Calculated properties

MnRuSiTa (space group F-43m, no. 216), Mössbauer signal from 99Ru nuclei; r2SCAN; isomer shift at Ru nuclei with respect to a metallic Ru absorber -0.22 mm/s; ruthenium nuclear quadrupole coupling e²Qq 0.00 mm/s
Dy3FeGaS7 (space group P63); r2SCAN; bulk modulus B 68 GPa
In4Ir2La3 (space group P-6, no. 174); r2SCAN; CIE L* 79; redness (a*) -1; color parameter b* 3; metric chroma C*ab 3
Sr2Zn3GaSn4 (space group P-4m2), 119Sn Mössbauer spectrum; r2SCAN; average Mössbauer isomer shift (IS) referenced to CaSnO3 or SnO2 2.04 mm/s
Mo4Nb3Ta2 (space group P-3m1, no. 164); r2SCAN; width of the hyperbolic frequency range 0.00 eV; avg. Im ε_inter for λ from 800 to 2500 nm 38
Al3Ti2Zr (space group Cmmm, no. 65); r2SCAN; modulus of elasticity in shear 73.1 GPa; modulus of elasticity in tension 180 GPa; Poisson coefficient 0.23; density ρ 4.30 g/cm3; inverse volume compressibility 112 GPa; universal anisotropy index A^U 0.70
Ni4Pt7Ti (space group P-1, no. 2); r2SCAN; plasma frequency 3.45 eV; Fermi-surface rms average of vF 2.71 ×10⁵ m/s; interconnect figure of merit ρλ 12.9 ×10⁻¹⁶ Ω m²; minimum unscreened plasma frequency 3.17 eV; ωp,max 3.87 eV; product of resistivity and electron mean free path along the most favourable axis 10.8 ×10⁻¹⁶ Ω m²
TiVW (space group P3m1, no. 156); r2SCAN; modulus of elasticity in shear 71.2 GPa; modulus of elasticity in tension 188 GPa; Poisson coefficient 0.32; density ρ 10.2 g/cm3; inverse volume compressibility 177 GPa; universal anisotropy index A^U 0.19
B3Ba7BrO13Si (space group P6_3mc, no. 186); r2SCAN; C11 100 GPa; C12 50.5 GPa; C13 52.1 GPa; C33 132 GPa; C44 34.4 GPa
Br6Fr2LiMo (space group Fm-3m, no. 225); r2SCAN+U+rVV10; mean atoms-in-molecules (AIM) charge on Fr 0.86 e; mean atoms-in-molecules (AIM) charge on Li 0.92 e; mean atoms-in-molecules (AIM) charge on Mo 1.57 e; mean atoms-in-molecules (AIM) charge on Br -0.70 e
Au5Li2Pt (space group I4/mmm, no. 139); r2SCAN; volume-normalized absorption cross section of a small nanosphere in water (400–700 nm) 22 μm²/μm³; volume-normalized absorption cross section of a small nanosphere in water (700–1350 nm) 3.6 μm²/μm³
GeRhY (space group Cmcm, no. 63); r2SCAN; density of states at the Fermi level 0.36 per eV per atom
C5H5N5 (space group P2_1/c, no. 14); r2SCAN+rVV10; electron occupation of the 2p subshell per carbon atom 2.7; centroid of the occupied C 2p PDOS (E_VBM = 0) -5.24 eV; electron occupation of the 1s subshell per hydrogen atom 0.7; centroid of the occupied H 1s PDOS (E_VBM = 0) -6.89 eV; electron occupation of the 2p subshell per nitrogen atom 3.3; centroid of the occupied N 2p PDOS (E_VBM = 0) -4.62 eV
P2PtS6 (space group C2, no. 5); r2SCAN+rVV10; C46 -0.7 GPa
rhodium diantimonide (RhSb2) (space group P2_1/c, no. 14); r2SCAN; mean atoms-in-molecules (AIM) charge on Rh -0.58 e; mean atoms-in-molecules (AIM) charge on Sb 0.29 e
Br6CsYZn (space group P312, no. 149); r2SCAN + spin-orbit coupling; valence-band spin-splitting energy 5 meV; spin splitting of the conduction band 0.00 meV
ordered CuSe1.5S0.5 (space group Pm, no. 6); r2SCAN; bare Drude plasma energy 4.62 eV; minimum principal-axis bare plasma energy ħω_p,min 4.09 eV; lowest plasmon excitation energy 19.34 eV; absorptance averaged over the solar spectrum in the opaque limit 52 %; fraction of daylight transmitted by a 10-nm-thick film 58 %; width of the hyperbolic frequency range 0.00 eV
LaO6Sr2W (space group C2/m, no. 12); r2SCAN+U; conduction-band density-of-states effective mass 2.2 m_e; NC (300 K) 8.3e+19 per cm³; spacing of the two lowest conduction bands in the spin channel of the CBM 0.14 eV; effective mass of a hole (m*h) 5.7 m_e; hole density-of-states effective mass 7.2 m_e; NV (300 K) 4.8e+20 per cm³
RuIrZn6 (space group Pmm2); r2SCAN; absorptive part of the interband relative permittivity at 0.5 eV 43; absorptive part of the interband relative permittivity at 0.75 eV 48; absorptive part of the interband relative permittivity at 1 eV 37; absorptive part of the interband relative permittivity at 1.25 eV 31; absorptive part of the interband relative permittivity at 1.5 eV 23; absorptive part of the interband relative permittivity at 2 eV 23
Al3Hf3Pd2Pt (space group P-6, no. 174); r2SCAN; maximum ρλ over the transport axes 48.9 ×10⁻¹⁶ Ω m²
Ta4ZnGeC2 (space group P-6m2); r2SCAN; electron occupation of the 5d subshell per tantalum atom 4.0; tantalum 5d band centre (filled states only, Fermi level at zero) -3.52 eV; electron occupation of the 3d subshell per zinc atom 9.9; zinc 3d band centre (filled states only, Fermi level at zero) -7.05 eV; electron occupation of the 4s subshell per germanium atom 1.3; germanium 4s band centre (filled states only, Fermi level at zero) -9.43 eV
CuGa2Pt8 (space group C2/m, no. 12); r2SCAN; absorptive part of the interband relative permittivity at 3 eV 13; absorptive part of the interband relative permittivity at 5 eV 6.1
AlMgSr (space group Pnma, no. 62); r2SCAN; plasma frequency 2.95 eV; Fermi-surface rms average of vF 3.44 ×10⁵ m/s; interconnect figure of merit ρλ 21.4 ×10⁻¹⁶ Ω m²; minimum unscreened plasma frequency 2.35 eV; ωp,max 3.64 eV; product of resistivity and electron mean free path along the most favourable axis 14.8 ×10⁻¹⁶ Ω m²
Au3Sb2Te2 (space group P-1, no. 2); r2SCAN+rVV10; modulus of elasticity in shear 12.8 GPa; modulus of elasticity in tension 34.6 GPa; Poisson coefficient 0.36; density ρ 9.68 g/cm3; inverse volume compressibility 23.0 GPa; universal anisotropy index A^U 7.6
PbBiPuO6 (space group P-31c); r2SCAN; conduction-band density-of-states effective mass 16 m_e; NC (300 K) 1.6e+21 per cm³; spacing of the two lowest conduction bands in the spin channel of the CBM 0.00 eV; effective mass of a hole (m*h) 2.8 m_e; hole density-of-states effective mass 4.4 m_e; NV (300 K) 2.3e+20 per cm³
Ag3Ba2SnZn4 (space group P-4m2, no. 115); r2SCAN; maximum ρλ over the transport axes 43.7 ×10⁻¹⁶ Ω m²
CsGeS3Y (space group P2_1/m, no. 11); r2SCAN+rVV10; electron effective mass 0.53 m_e
Ag2MgZn2 (space group P4/mbm, no. 127); r2SCAN; absorptive part of the interband relative permittivity at 0.5 eV 44; absorptive part of the interband relative permittivity at 0.75 eV 60; absorptive part of the interband relative permittivity at 1 eV 73; absorptive part of the interband relative permittivity at 1.25 eV 41; absorptive part of the interband relative permittivity at 1.5 eV 29; absorptive part of the interband relative permittivity at 2 eV 30
NaP5 (space group Pnma, no. 62); r2SCAN; bulk modulus B 40 GPa
BaO2Sn (space group P2_1/c, no. 14), Mössbauer signal from 119Sn nuclei; r2SCAN; δ(Sn) relative to CaSnO3 or SnO2 2.25 mm/s; Sn quadrupole splitting 2.16 mm/s; electric field gradient (EFG) Vzz at tin nuclei -25.6 ×10²¹ V/m²; EFG asymmetry (Sn) 0.33
Bi2Cu2O2TeSe (space group P4mm); HSE06; calculated energy gap 0.53 eV
KRhTe2 (space group R-3m); HSE06; calculated energy gap 1.02 eV